Calculated properties

Calculations on the aqueous cleavage of the As-O bond of As(OH)2-OAs(OH)2 (a cluster model of the native oxide of a III-V compound of As) by OH⁻ (3 further explicit waters, etchant at 1 mol/L, associative path) with ωB97M-V/SMD//B3LYP-D4 (remark: this method missed its lab check) yield a Gibbs free energy barrier at 25 °C (largest rise from the reactants or any preceding minimum) of 52.7 kJ mol⁻¹, a log10 of the Eyring rate constant per bond (s⁻¹) at 25 °C and 1 M etchant of 3.6 and an Eyring log(k2/M⁻¹ s⁻¹) per bond at 25 °C and infinite dilution of 5.1.
With r2SCAN-D4/SMD//B3LYP-D4, we obtain for the aqueous cleavage of the Si-C bond of SiF-CH2 at a corner of the cage Si4(CH2)6, whose other corners bear H (a cluster model of SiC) by OH⁻ (3 further explicit waters, etchant at 1 mol/L, associative path) (remark: this method missed its lab check) a Gibbs free energy barrier at 25 °C (largest rise from the reactants or any preceding minimum) of 116.3 kJ mol⁻¹ and a log10 of the Eyring rate constant per bond (s⁻¹) at 25 °C and 1 M etchant of -7.6.
With LC-ωPBE-D3(BJ)/SMD//B3LYP-D4, we obtain for the reaction in which HCl cleaves the Hf–N bond of Hf(OH)₃-NHHf(OH)₃, a model fragment of an oxidised hafnium nitride surface, in an aqueous medium (3 further explicit waters, etchant at 1 mol/L, its parts already together, a path on which the metal first binds the new group) (remark: this method missed its lab check; the metal has fewer neighbors than in many solids, so may react far more easily than its film; the metal may hold too few waters; ωB97M-V's barriers on metals are below measured ones; forms with a further bridge, which can be much lower, were left out) a Gibbs free energy barrier at 25 °C (largest rise from the reactants or any preceding minimum) of 65.3 kJ mol⁻¹ and a log10 of the pseudo-first-order Eyring rate constant per bond in s⁻¹ at 25 °C and 1 mol/L preassociated etchant of 1.4.
With ωB97M-V/SMD//B3LYP-D4, we obtain for the aqueous-phase peroxyacetic acid oxidation of the Ge-H bond in a GeH₂(SiH₃)-H cluster representing SiGe (3 further explicit waters, etchant at 1 mol/L, one-step oxidation) (remark: this method missed its lab check; B3LYP-D4 and ωB97M-V disagree, so the saddle may be misplaced; probably too high, as this functional overestimates saddles with a long O-O bond; ωB97M-V's barriers for Ge and SiGe are far above those from measured etch rates) a Gibbs free energy barrier at 25 °C (largest rise from the reactants or any preceding minimum) of 133.9 kJ mol⁻¹, a log10 of the Eyring rate constant per bond (s⁻¹) at 25 °C and 1 M etchant of -10.7 and an Eyring log(k2/M⁻¹ s⁻¹) per bond at 25 °C and infinite dilution of -10.7.
With PBE0-D3(BJ)/SMD//B3LYP-D4, we obtain for Si–O bond cleavage in SiF₃-OSi(OH)₂F (a cluster model of SiO₂) by HF₂⁻ in aqueous solution (3 further explicit waters, etchant at 1 mol/L, associative path) (remark: this method missed its lab check) a Gibbs free energy barrier at 25 °C (largest rise from the reactants or any preceding minimum) of 29.3 kJ mol⁻¹ and a log10 of the Eyring rate constant per bond (s⁻¹) at 25 °C and 1 M etchant of 7.7.
With ωB97M-V/SMD//B3LYP-D4, we obtain for Si-O cleavage by aqueous HF/H₃PO₄ in a SiF₃-OSiH₃ cluster representing SiO₂ (3 further explicit waters, etchant at 1 mol/L, its parts already together, associative path) (remark: this method missed its lab check) a Gibbs free energy barrier at 25 °C (largest rise from the reactants or any preceding minimum) of 37.3 kJ mol⁻¹ and a log10 of the pseudo-first-order Eyring rate constant per bond in s⁻¹ at 25 °C and 1 mol/L preassociated etchant of 6.3.
Calculations on the aqueous-phase attack of the OH⁻ ion that cleaves the Si–N bond of Si(NH₂)₃-NHSi(OH)₃ (a cluster representing silicon nitride) (3 further explicit waters, etchant at 1 mol/L, an alternative to the lowest path found, associative path) with PBE0-D3(BJ)/SMD//B3LYP-D4 (remark: this method missed its lab check; ωB97M-V's Si-N barriers are far below those from measured etch rates) yield a Gibbs free energy barrier at 25 °C (largest rise from the reactants or any preceding minimum) of 56.2 kJ mol⁻¹.
With LC-ωPBE-D3(BJ)/SMD//B3LYP-D4, we obtain for the cleavage of the Al–Sb bond by H₃PO₄ in water for the Al(OH)₂(H₂O)-SbH₂ cluster model of AlSb (3 further explicit waters, etchant at 1 mol/L, a path on which the metal first binds the new group) (remark: this method missed its lab check; the metal has fewer neighbors than in many solids, so may react far more easily than its film; the metal may hold too few waters; ωB97M-V's barriers on metals are below measured ones) a Gibbs free energy barrier at 25 °C (largest rise from the reactants or any preceding minimum) of 41.0 kJ mol⁻¹ and a log10 of the Eyring rate constant per bond (s⁻¹) at 25 °C and 1 M etchant of 5.6.
With ωB97M-V/C-PCM//B3LYP-D4, we obtain for the attack of aqueous HF₂⁻ on SiGe beneath its native oxide (modeled by the Ge(OSiH₃)₂(SiH₃)-SiH₃ cluster) with rupture of the Ge–Si bond (3 further explicit waters, etchant at 1 mol/L, an alternative to the lowest path found, associative path) (remark: this method missed its lab check; rough, as a constrained structure stands in for a saddle; ωB97M-V's barriers for Ge and SiGe are far above those from measured etch rates) a Gibbs free energy barrier at 25 °C (largest rise from the reactants or any preceding minimum) of 151.9 kJ mol⁻¹.
With PBE0-D3(BJ)/SMD//B3LYP-D4, we obtain for Ge(SiH₃)₂F-H + HF (Ge-H cleavage in water, SiGe cluster model) (3 further explicit waters, etchant at 1 mol/L, an alternative to the lowest path found, direct path with no adduct) (remark: this method missed its lab check; ωB97M-V's barriers for Ge and SiGe are far above those from measured etch rates) a Gibbs free energy barrier at 25 °C (largest rise from the reactants or any preceding minimum) of 117.5 kJ mol⁻¹.
With ωB97M-V/C-PCM//B3LYP-D4, we obtain for the aqueous cleavage of the Si-F bond of Si(OH)3-F by HO2⁻ (keeping its O-O bond) (3 further explicit waters, etchant at 1 mol/L, associative path) (remark: this method missed its lab check) a Gibbs free energy barrier at 25 °C (largest rise from the reactants or any preceding minimum) of 28.9 kJ mol⁻¹ and a log10 of the Eyring rate constant per bond (s⁻¹) at 25 °C and 1 M etchant of 7.7.
Calculations on Ge-H bond cleavage in Ge(SiH₃)(OH)₂-H (a cluster model of SiGe) by F⁻ in aqueous solution (3 further explicit waters, etchant at 1 mol/L, an alternative to the lowest path found, associative path) with r2SCAN-D4/SMD//B3LYP-D4 (remark: this method missed its lab check; ωB97M-V's barriers for Ge and SiGe are far above those from measured etch rates) yield a Gibbs free energy barrier at 25 °C (largest rise from the reactants or any preceding minimum) of 114.0 kJ mol⁻¹.
Calculations on the splitting of Si(OH)₃-OSiH₃ (model cluster for SiO₂) at its Si–O bond by the HF₂⁻ anion together with the NH₄⁺ cation in aqueous medium (3 further explicit waters, etchant at 1 mol/L, its parts already together, associative path) with r2SCAN-D4/SMD//B3LYP-D4 (remark: this method missed its lab check) yield a Gibbs free energy barrier at 25 °C (largest rise from the reactants or any preceding minimum) of 42.8 kJ mol⁻¹ and a log10 of the pseudo-first-order Eyring rate constant per bond in s⁻¹ at 25 °C and 1 mol/L preassociated etchant of 5.3.
With LC-ωPBE-D3(BJ)/SMD//B3LYP-D4, we obtain for the aqueous cleavage of the Si-Si bond of SiH3-SiH3 (a cluster model of silicon) by water (3 further explicit waters, in pure water, direct path with no adduct) (remark: this method missed its lab check) a Gibbs free energy barrier at 25 °C (largest rise from the reactants or any preceding minimum) of 141.9 kJ mol⁻¹ and a base-10 logarithm of the per-bond Eyring rate (s⁻¹) in neat water at 25 °C of -12.1.
With r2SCAN-D4/SMD//B3LYP-D4, we obtain for the aqueous cleavage of the Si-H bond of Si(OSiH3)(SiH3)(OH)-H (a cluster model of silicon with oxygen) by HF (3 further explicit waters, etchant at 1 mol/L, an alternative to the lowest path found, associative path) (remark: this method missed its lab check) a Gibbs free energy barrier at 25 °C (largest rise from the reactants or any preceding minimum) of 47.7 kJ mol⁻¹.
With ωB97M-V/C-PCM//B3LYP-D4, we obtain for the aqueous cleavage of the Si-C bond of Si(CH2SiH3)(OH)2-CH2SiH3 (a cluster model of SiC or SiCO) by HF (3 further explicit waters, etchant at 1 mol/L, an alternative to the lowest path found, direct path with no adduct) (remark: this method missed its lab check; rough, as a constrained structure stands in for a saddle) a Gibbs free energy barrier at 25 °C (largest rise from the reactants or any preceding minimum) of 173.3 kJ mol⁻¹.
Calculations on the aqueous cleavage of the B-O bond of BF2-OSi(OH)3 (a cluster model of borosilicate glass) by OH⁻ (3 further explicit waters, etchant at 1 mol/L, associative path) with PBE0-D3(BJ)/SMD//B3LYP-D4 (remark: this method missed its lab check; rough, as its top isn't a saddle) yield a Gibbs free energy barrier at 25 °C (largest rise from the reactants or any preceding minimum) of 91.3 kJ mol⁻¹ and a log10 of the Eyring rate constant per bond (s⁻¹) at 25 °C and 1 M etchant of -3.2.
With ωB97M-V/C-PCM//B3LYP-D4, we obtain for the aqueous cleavage of the Si-N bond of Si(NH2)3-NHSiH3 (a cluster model of silicon nitride) by OH⁻ with N(CH3)4⁺ (3 further explicit waters, etchant at 1 mol/L, its parts already together, associative path) (remark: this method missed its lab check; ωB97M-V's Si-N barriers are far below those from measured etch rates) a Gibbs free energy barrier at 25 °C (largest rise from the reactants or any preceding minimum) of 81.2 kJ mol⁻¹ and a log10 of the pseudo-first-order Eyring rate constant per bond in s⁻¹ at 25 °C and 1 mol/L preassociated etchant of -1.4.
With r2SCAN-D4/SMD//B3LYP-D4, we obtain for HF₂⁻ attack on Si(OH)₂F-OH in aqueous solution with Si–O bond cleavage (3 further explicit waters, etchant at 1 mol/L, associative path) (remark: this method missed its lab check) a Gibbs free energy barrier at 25 °C (largest rise from the reactants or any preceding minimum) of 27.6 kJ mol⁻¹ and a log10 of the Eyring rate constant per bond (s⁻¹) at 25 °C and 1 M etchant of 8.0.
Calculations on H₃PO₄-mediated Si–N bond cleavage in the SiF₃-N(SiH₃)₂ cluster model of SiN_x in water (3 further explicit waters, etchant at 1 mol/L, associative path) with ωB97M-V/C-PCM//B3LYP-D4 (remark: this method missed its lab check; ωB97M-V's Si-N barriers are far below those from measured etch rates) yield a Gibbs free energy barrier at 25 °C (largest rise from the reactants or any preceding minimum) of 47.8 kJ mol⁻¹ and a log10 of the Eyring rate constant per bond (s⁻¹) at 25 °C and 1 M etchant of 4.4.
Calculations on the aqueous cleavage of the Si-C bond of Si(OH)3-CH=CH2 (a cluster model of a low-k film, as made or after a plasma) by OH⁻ (3 further explicit waters, etchant at 1 mol/L, associative path) with LC-ωPBE-D3(BJ)/SMD//B3LYP-D4 (remark: this method missed its lab check; B3LYP-D4 and ωB97M-V disagree, so the saddle may be misplaced) yield a Gibbs free energy barrier at 25 °C (largest rise from the reactants or any preceding minimum) of 119.6 kJ mol⁻¹ and a log10 of the Eyring rate constant per bond (s⁻¹) at 25 °C and 1 M etchant of -8.2.
With LC-ωPBE-D3(BJ)/SMD//B3LYP-D4, we obtain for the aqueous cleavage of the Si-N bond of Si(CH3)(OH)2-NHSiH3 (a cluster model of SiCN) by HF (3 further explicit waters, etchant at 1 mol/L, associative path) (remark: this method missed its lab check; ωB97M-V's Si-N barriers are far below those from measured etch rates) a Gibbs free energy barrier at 25 °C (largest rise from the reactants or any preceding minimum) of 50.8 kJ mol⁻¹ and a log10 of the Eyring rate constant per bond (s⁻¹) at 25 °C and 1 M etchant of 3.9.
With DLPNO-CCSD(T)/CBS//B3LYP-D4 plus ωB97M-V/SMD solvation, we obtain for the aqueous oxidation of the Si-H bond of Si(SiH3)2(OH)-H (a cluster model of silicon) by H2O2 (3 further explicit waters, etchant at 1 mol/L, multistep oxidation) (remark: this method missed its lab check) a Gibbs free energy barrier at 25 °C (largest rise from the reactants or any preceding minimum) of 126.4 kJ mol⁻¹ and a log10 of the Eyring rate constant per bond (s⁻¹) at 25 °C and 1 M etchant of -9.3.
Calculations on the aqueous cleavage of the Si-O bond of Si(OH)-O at a bridgehead of the cage Si(OSiH2O)3SiH (a cluster model of SiO2) by F⁻ (3 further explicit waters, etchant at 1 mol/L, associative path) with r2SCAN-D4/SMD//B3LYP-D4 (remark: this method missed its lab check) yield a Gibbs free energy barrier at 25 °C (largest rise from the reactants or any preceding minimum) of 47.4 kJ mol⁻¹ and a log10 of the Eyring rate constant per bond (s⁻¹) at 25 °C and 1 M etchant of 4.5.
Calculations on Ge–O bond cleavage in Ge(OH)₃-OGeH₃ (a cluster model of GeO₂) by HF₂⁻ in aqueous solution (3 further explicit waters, etchant at 1 mol/L, associative path) with ωB97M-V/SMD//B3LYP-D4 (remark: this method missed its lab check) yield a Gibbs free energy barrier at 25 °C (largest rise from the reactants or any preceding minimum) of 36.4 kJ mol⁻¹, a log10 of the Eyring rate constant per bond (s⁻¹) at 25 °C and 1 M etchant of 6.4 and an Eyring log(k2/M⁻¹ s⁻¹) per bond at 25 °C and infinite dilution of 6.4.
With DLPNO-CCSD(T)/CBS//B3LYP-D4 plus ωB97M-V/SMD solvation, we obtain for Si-O cleavage by aqueous HF/HCl in a Si(OH)F₂-OSiH₃ cluster representing SiO₂ (3 further explicit waters, etchant at 1 mol/L, its parts already together, associative path) (remark: this method missed its lab check) a Gibbs free energy barrier at 25 °C (largest rise from the reactants or any preceding minimum) of 50.3 kJ mol⁻¹ and a log10 of the pseudo-first-order Eyring rate constant per bond in s⁻¹ at 25 °C and 1 mol/L preassociated etchant of 4.0.
Calculations on aqueous-phase Si–O bond scission by HF + H₃O⁺ in the SiO₂ model cluster Si(OSiH₃)(OH)₂-OSiH₃ (3 further explicit waters, etchant at 1 mol/L, its parts already together, associative path) with ωB97M-V/SMD//B3LYP-D4 (remark: this method missed its lab check) yield a Gibbs free energy barrier at 25 °C (largest rise from the reactants or any preceding minimum) of 67.7 kJ mol⁻¹ and a log10 of the pseudo-first-order Eyring rate constant per bond in s⁻¹ at 25 °C and 1 mol/L preassociated etchant of 0.9.
Calculations on aqueous Si–Si hydrolysis of the silicon model cluster Si(OH)₃–SiH₂OH (3 further explicit waters, in pure water, an alternative to the lowest path found, associative path) with ωB97M-V/SMD//B3LYP-D4 (remark: this method missed its lab check) yield a Gibbs free energy barrier at 25 °C (largest rise from the reactants or any preceding minimum) of 107.1 kJ mol⁻¹.
Calculations on Si–O bond cleavage in Si(OH)₂F-OSiH₃ (a cluster model of SiO₂) by OH⁻ in aqueous solution (no further explicit waters, etchant at 1 mol/L, associative path) with LC-ωPBE-D3(BJ)/SMD//B3LYP-D4 (remark: this method missed its lab check; with so few waters the separated reactants lie too high, so the etchant seems too reactive) yield a Gibbs free energy barrier at 25 °C (largest rise from the reactants or any preceding minimum) of 57.9 kJ mol⁻¹ and a log10 of the Eyring rate constant per bond (s⁻¹) at 25 °C and 1 M etchant of 2.6.
Calculations on SiGe oxide etching by HF₂⁻(aq) (cluster Ge(OH)₃-OSiH₃, Ge-O bond broken) (3 further explicit waters, etchant at 1 mol/L, an alternative to the lowest path found, associative path) with ωB97M-V/SMD//B3LYP-D4 (remark: this method missed its lab check; the vibrations don't confirm a saddle) yield a Gibbs free energy barrier at 25 °C (largest rise from the reactants or any preceding minimum) of 34.6 kJ mol⁻¹.
Calculations on the splitting of Si(OH)F₂-OSi(OH)₃ (model cluster for SiO₂) at its Si–O bond by the HF₂⁻ anion together with the NH₄⁺ cation in aqueous medium (3 further explicit waters, etchant at 1 mol/L, its parts already together, a second alternative to the lowest path found, associative path) with r2SCAN-D4/SMD//B3LYP-D4 (remark: this method missed its lab check) yield a Gibbs free energy barrier at 25 °C (largest rise from the reactants or any preceding minimum) of 33.1 kJ mol⁻¹.
With PBE0-D3(BJ)/SMD//B3LYP-D4, we obtain for the oxidation of the Ge–Ge bond in the germanium cluster model GeH(GeH₃)(OH)–GeH₃ by HO₂⁻ in aqueous solution (3 further explicit waters, etchant at 1 mol/L, an alternative to the lowest path found, multistep oxidation) (remark: this method missed its lab check; rough, as a constrained structure stands in for a saddle; ωB97M-V's barriers for Ge and SiGe are far above those from measured etch rates) a Gibbs free energy barrier at 25 °C (largest rise from the reactants or any preceding minimum) of 74.2 kJ mol⁻¹.